## 4H-SiC, Be_C, k configuration on the C sublattice, M(q = +1) = 3 μ_B, M(q = 0) = 2 μ_B
HISS + one-dimensional multiphonon theory with HSE06 coupling results
remark: one charge is never the lowest (negative U); the same atoms are lower as another defect; the spin is unsure; from an extrapolated curve; other routes probably dominate; such values missed their lab check badly, and real capture can be far faster
electron capture cross section by direct multiphonon emission at 300 K for the defect in charge state +1: 1.7e-23 cm²

## gaseous GaClBr, name: bromochlorogallium
binary-encounter-Bethe (BEB) theory on Hartree-Fock orbitals with an ωB97M-V threshold results
remark: not checked against measurements
electron-impact TICS at 70 eV: 9.90 Å²
electron-impact TICS at 100 eV: 9.42 Å²
electron-impact TICS at 200 eV: 7.32 Å²
electron-impact TICS at 500 eV: 4.34 Å²
electron-impact TICS at 1000 eV: 2.68 Å²

## polar orthorhombic (Pca21) HfO₂ with Nd on 6.25% of the cation sites and compensating vacancies on 1.56% of the O sites, fully relaxed, one Hf₃₀Nd₂O₆₃ SQS, lowest unconstrained polarization switching pathway found for 32 f.u.
r²SCAN+rVV10 results
remark: 4f levels left out
volume per cation at the transition state: 33.33 Å3
computed band gap (at the transition state): 3.99 eV

## gaseous InClI2, name: chlorodiiodoindium
ωB97M-V//ωB97X-D3(BJ) results
ΔE_relax (cation, neutral geometry → cation geometry): -0.56 eV
E(anion//anion) − E(anion//neutral): -1.27 eV